With r2SCAN, we obtain for the (010) surface of In2CaBa2Sb4 in C2/m (7.7 Å film) (remark: doubtful) a density of states N(E) averaged over approximately E_F ± 0.2 eV of 0.294 states/eV per atom.

With r2SCAN, we obtain for the (110) surface of FeRh2Al3 in P4/mmm (8.3 Å film) a density of states N(E) averaged over approximately E_F ± 0.2 eV of 0.541 states/eV per atom, a spin polarization P close to the Fermi level of -30.50 % and a largest local magnetic moment (spin contribution) of 2.468 μ_B.

With mBEEF, we obtain for a (100) thin film of WTa4C5 (about 14 Å thick ({211} on the underlying cubic axes), with V for the outermost Ta) a density of states N(E) averaged over approximately E_F ± 0.2 eV of 0.330 states/eV per atom, a spin polarization P close to the Fermi level of 9.20 % and a largest local magnetic moment (spin contribution) of 1.215 μ_B.

Calculations on a (0001) thin film of Ga2Mn2Si (about 10 Å thick (on the ordered crystal's own axes), with Al for the outermost Ga) with PBEsol yield a density of states N(E) averaged over approximately E_F ± 0.2 eV of 0.596 states/eV per atom, a spin polarization P close to the Fermi level of 29.53 % and a largest local magnetic moment (spin contribution) of 2.779 μ_B.

Calculations on the (101) surface of Cu2PdSc2 in P4/mbm (12.3 Å film) with HSE06 yield a density of states N(E) averaged over approximately E_F ± 0.2 eV of 0.567 states/eV per atom.

With PBEsol, we obtain for the (100) surface of Sc4Ga2O in I4/mmm (10.4 Å film) a density of states N(E) averaged over approximately E_F ± 0.2 eV of 0.779 states/eV per atom.

With HSE06, we obtain for the (110) surface of Ga2Rh3V in P4/mmm (6.0 Å film) a density of states N(E) averaged over approximately E_F ± 0.2 eV of 0.458 states/eV per atom.

With PBEsol, we obtain for the (101) surface of In4Sc4Y5 in I4/m (13.2 Å film) a density of states N(E) averaged over approximately E_F ± 0.2 eV of 1.246 states/eV per atom.

Calculations on NiRuScSi2 in I-4m2 with PBEsol yield a density of states N(E) averaged over approximately E_F ± 0.2 eV of 0.467 states/eV per atom, a Voigt–Reuss–Hill shear modulus of 83.97 GPa, a Young's modulus (Voigt–Reuss–Hill average) of 216.4 GPa, a c11 of 253.3 GPa, a c12 of 140.3 GPa and a c13 of 112.2 GPa.

Calculations on the (100) surface of Rh3BSn in I4/mcm (11.4 Å film) with HSE06 yield a density of states N(E) averaged over approximately E_F ± 0.2 eV of 0.218 states/eV per atom.

With optB88-vdW, we obtain for an ultrathin sheet of PdTiZr2Te8 in Pm (1 layer) a density of states N(E) averaged over approximately E_F ± 0.2 eV of 0.318 states/eV per atom.

With r2SCAN+SOC, we obtain for the (110) surface of HfZrBi in I4mm (7.9 Å film) a density of states N(E) averaged over approximately E_F ± 0.2 eV of 1.094 states/eV per atom.

With r2SCAN, we obtain for a (110) film of Hf3RuZn2 (about 9 Å thick, with Os for the outermost Ru) a density of states N(E) averaged over approximately E_F ± 0.2 eV of 0.665 states/eV per atom.

With PBEsol, we obtain for the (110) surface of Al5Ni3PtRu in P4mm (6.3 Å film) a density of states N(E) averaged over approximately E_F ± 0.2 eV of 0.511 states/eV per atom.

With r2SCAN+D3(BJ)-ATM+SOC, we obtain for the (001) surface of BiAuTe in P213 (13.8 Å film) a density of states N(E) averaged over approximately E_F ± 0.2 eV of 0.397 states/eV per atom.

With PBEsol, we obtain for the (110) surface of Co5CuGa4 in P4/mmm (8.0 Å film) a density of states N(E) averaged over approximately E_F ± 0.2 eV of 0.955 states/eV per atom, a spin polarization P close to the Fermi level of -39.31 % and a largest local magnetic moment (spin contribution) of 1.211 μ_B.

Calculations on the (110) surface of Al2Ru3Ta in P4/mmm (4.3 Å film) with HSE06 yield a density of states N(E) averaged over approximately E_F ± 0.2 eV of 0.715 states/eV per atom.

With r2SCAN, we obtain for the (110) surface of Hf4ZrC2N3 in I4mm (4.6 Å film) a density of states N(E) averaged over approximately E_F ± 0.2 eV of 0.384 states/eV per atom.

With SCAN+rVV10, we obtain for the (11-20) surface of Pd2In3 in P-3m1 (9.1 Å film) a density of states N(E) averaged over approximately E_F ± 0.2 eV of 0.367 states/eV per atom.

Calculations on the (110) surface of RhIr2Fe in Pmm2 (8.7 Å film) with HSE06 (remark: not the ground state) yield a density of states N(E) averaged over approximately E_F ± 0.2 eV of 0.638 states/eV per atom, a spin polarization P close to the Fermi level of -6.78 % and a largest local magnetic moment (spin contribution) of 3.642 μ_B.

Calculations on the (101) surface of Mo2W3Nb in P4/mmm (12.0 Å film) with PBEsol yield a density of states N(E) averaged over approximately E_F ± 0.2 eV of 0.662 states/eV per atom.

Calculations on the (010) surface of NbTi5 in Amm2 (9.8 Å film) with BEEF-vdW yield a density of states N(E) averaged over approximately E_F ± 0.2 eV of 1.510 states/eV per atom.

With HSE06, we obtain for the (110) surface of ZnRhHf2 in P4/mmm (4.6 Å film) (remark: doubtful) a density of states N(E) averaged over approximately E_F ± 0.2 eV of 1.009 states/eV per atom.

With r2SCAN+rVV10, we obtain for TiMoC2 in R-3m a density of states N(E) averaged over approximately E_F ± 0.2 eV of 0.316 states/eV per atom and a ⟨v_F⟩ of 5.442 10⁵ m/s.

With r2SCAN, we obtain for PdCoFeMn in P4mm (remark: doubtful: it relaxed to a cell whose proportions differ from the given one's by over 8%) a density of states N(E) averaged over approximately E_F ± 0.2 eV of 0.618 states/eV per atom, a ⟨v_F⟩ of 3.349 10⁵ m/s, a spin polarization P close to the Fermi level of -57.72 %, a Voigt–Reuss–Hill shear modulus of 73.38 GPa, a Young's modulus (Voigt–Reuss–Hill average) of 189.4 GPa and a c11 of 217.7 GPa.

With r2SCAN, we obtain for In4GeS3 in I4/mmm a density of states N(E) averaged over approximately E_F ± 0.2 eV of 0.250 states/eV per atom.

Calculations on the (100) surface of Sn2AuPdSr in P4/nmm (4.7 Å film) with HSEsol (remark: doubtful) yield a density of states N(E) averaged over approximately E_F ± 0.2 eV of 0.556 states/eV per atom.

Calculations on the (010) surface of AlCoMnB2 in Amm2 (10.1 Å film) with r2SCAN yield a density of states N(E) averaged over approximately E_F ± 0.2 eV of 0.569 states/eV per atom.

Calculations on the (110) surface of TiFeIrGa in F-43m (4.2 Å film) with r2SCAN (remark: doubtful) yield a density of states N(E) averaged over approximately E_F ± 0.2 eV of 0.678 states/eV per atom, a spin polarization P close to the Fermi level of -60.79 % and a largest local magnetic moment (spin contribution) of 2.692 μ_B.

Calculations on the (11-20) surface of Zr4Hf2Sc in R-3m (7.9 Å film) with BEEF-vdW yield a density of states N(E) averaged over approximately E_F ± 0.2 eV of 1.203 states/eV per atom.

Calculations on the (110) surface of NiSc2La in P4/mmm (6.9 Å film) with HSE06 yield a density of states N(E) averaged over approximately E_F ± 0.2 eV of 1.220 states/eV per atom.

Calculations on the (11-20) surface of Sn4Pt2Ir in R-3m (10.6 Å film) with HSE06 yield a density of states N(E) averaged over approximately E_F ± 0.2 eV of 0.370 states/eV per atom.